Calculated properties

crystal & system & functional & remark & result \\
\hline
non-crystalline Ga-Zn oxide of metal composition Ga:Zn = 1:5 & Zn atom (bonded to 4 O; 3.31 Å from the defect) at an O vacancy with one H 2.1 Å away (charge -1; as H on metal; the missing O was bonded to 1 Ga and 2 Zn; the metals nearest to the vacant site are Ga at 1.4 Å, Zn at 1.7 Å, Zn at 1.7 Å, Zn at 2.9 Å and Ga at 3.2 Å) & HSE06 on r2SCAN geometries & such values missed their lab check; a learned potential made the glass; metals trap two of the electrons, and in HSE06 such forms are almost never as stable as charge +1 & ⁶⁷Zn quadrupole coupling C_Q (eQV_zz/h) 8.9 MHz \\
amorphous Ga-Zn oxide (Ga:Zn = 5:1) & Zn atom (bonded to 4 O and 1 H; to 5 O without the defect; 2.23 Å from the defect) at interstitial H (charge -1; as H on metal; nearest metals Ga at 1.6 Å, Zn at 2.2 Å, Zn at 2.8 Å, Ga at 2.9 Å and Ga at 3.0 Å) & HSE06 on r2SCAN geometries & such values missed their lab check; a learned potential made the glass; usually not the lowest form at this charge & ⁶⁷Zn quadrupole coupling C_Q (eQV_zz/h) -28.1 MHz \\
amorphous In-Zn oxide (In:Zn = 1:3) & Zn atom (bonded to 4 O at 1.90 to 1.98 Å), defect-free, quenched sample 7 & HSE06 on r2SCAN geometries & such values missed their lab check; a learned potential made the glass & ⁶⁷Zn quadrupole coupling C_Q (eQV_zz/h) -15.5 MHz \\
amorphous In-Zn oxide (In:Zn = 1:5) & Zn atom (bonded to 4 O; 3.87 Å from the defect) at interstitial H (charge -1; as a hydroxyl; nearest metals Zn at 2.5 Å, Zn at 2.5 Å, Zn at 2.6 Å, Zn at 2.7 Å and In at 2.9 Å) & LAK on r2SCAN geometries & such values missed their lab check; a learned potential made the glass; it may ionize in a larger cell; metals trap two of the electrons, and in HSE06 such forms are almost never as stable as charge +1; includes a lasting rearrangement of the glass & ⁶⁷Zn quadrupole coupling C_Q (eQV_zz/h) -19.9 MHz \\
non-crystalline In-Zn oxide of metal composition In:Zn = 1:2 & Zn atom (bonded to 3 O; to 4 O without the defect; 3.34 Å from the defect) at an O vacancy (charge +2; the missing O was bonded to 4 Zn; nearest metals Zn at 2.0 Å, Zn at 2.4 Å, Zn at 2.8 Å, Zn at 2.8 Å and Zn at 3.1 Å) & r²SCAN & such values missed their lab check; a learned potential made the glass; includes a lasting rearrangement of the glass & ⁶⁷Zn quadrupole coupling C_Q (eQV_zz/h) 54.6 MHz; asymmetry parameter of the nuclear quadrupole interaction 0.27 \\
amorphous mixed oxide of indium, gallium and zinc in the atomic proportions 1:2:1 & Zn atom (bonded to 5 O; to 4 O without the defect; 3.23 Å from the defect) at an O vacancy (charge 0; the missing O was bonded to 1 In, 1 Ga and 1 Zn; nearest metals In at 1.3 Å, Ga at 1.7 Å, Zn at 3.2 Å, In at 3.4 Å and Zn at 3.5 Å) & LAK on r2SCAN geometries & such values missed their lab check; a learned potential made the glass; includes a lasting rearrangement of the glass & ⁶⁷Zn quadrupole coupling C_Q (eQV_zz/h) 26.0 MHz \\
amorphous In-Ga-Zn oxide (In:Ga:Zn = 2:3:1) & Zn atom (bonded to 4 O; to 5 O without the defect; 2.15 Å from the defect) at an O vacancy holding one H (charge +1; as H on metal; the missing O was bonded to 2 Ga and 1 Zn; nearest metals Ga at 1.7 Å, Zn at 2.2 Å, Ga at 2.2 Å, Zn at 2.8 Å and Ga at 3.2 Å) & HSE06 on r2SCAN geometries & such values missed their lab check; a learned potential made the glass; includes a lasting rearrangement of the glass & ⁶⁷Zn quadrupole coupling C_Q (eQV_zz/h) 9.3 MHz \\
amorphous mixed oxide of indium, gallium and zinc in the atomic proportions 2:1:2 & Zn atom (bonded to 4 O at 1.98 to 2.11 Å), defect-free, quenched sample 6 & r²SCAN & such values missed their lab check; a learned potential made the glass & ⁶⁷Zn quadrupole coupling C_Q (eQV_zz/h) 26.1 MHz; asymmetry parameter of the nuclear quadrupole interaction 0.11 \\
non-crystalline Ga-Zn oxide of metal composition Ga:Zn = 1:2 & Zn atom (bonded to 3 O; to 4 O without the defect; 2.31 Å from the defect) at an O vacancy holding two H (charge +2; as one H on metal and a hydroxyl; the missing O was bonded to 1 Ga and 3 Zn; nearest metals Ga at 1.7 Å, Zn at 2.1 Å, Zn at 2.3 Å, Zn at 2.9 Å and Ga at 3.4 Å) & HSE06 on r2SCAN geometries & such values missed their lab check; a learned potential made the glass & ⁶⁷Zn quadrupole coupling C_Q (eQV_zz/h) 47.6 MHz \\
amorphous mixed oxide of indium, gallium and zinc in the atomic proportions 2:1:3 & Zn atom (bonded to 4 O at 1.99 to 2.10 Å), defect-free, quenched sample 6 & HSE06 on r2SCAN geometries & such values missed their lab check; a learned potential made the glass & ⁶⁷Zn quadrupole coupling C_Q (eQV_zz/h) -22.1 MHz \\
non-crystalline Ga-Zn oxide of metal composition Ga:Zn = 2:1 & Zn atom (bonded to 4 O; 3.68 Å from the defect) at interstitial H (charge +1; as a hydroxyl; nearest metals Zn at 2.3 Å, Ga at 2.4 Å, Zn at 2.5 Å, Ga at 2.7 Å and Ga at 3.2 Å) & HSE06 on r2SCAN geometries & such values missed their lab check; a learned potential made the glass; includes a lasting rearrangement of the glass & ⁶⁷Zn quadrupole coupling C_Q (eQV_zz/h) 18.9 MHz \\
non-crystalline Ga-Zn oxide of metal composition Ga:Zn = 1:1 & Zn atom (bonded to 4 O at 1.91 to 2.08 Å), defect-free, quenched sample 4 & HSE06 on r2SCAN geometries & such values missed their lab check; a learned potential made the glass & ⁶⁷Zn quadrupole coupling C_Q (eQV_zz/h) 23.0 MHz \\